At the r²SCAN level, the (201) surface of Zn2Sn2As3N [C2] shows a surface energy of 0.71 J/m2.
According to r²SCAN, CdZn₂Se₃ (cadmium zinc selenide) [#9] has a density of 5.40 g/cm³, an energy above competing phases of 8 meV/atom and a cohesive energy of 2.75 eV/atom.
At the r²SCAN level, Zr3NiC [Cmcm] shows an energy of formation of -0.60 eV/atom.
According to r²SCAN, CuV2O6 [P-1] has a theoretical band gap of 1.35 eV.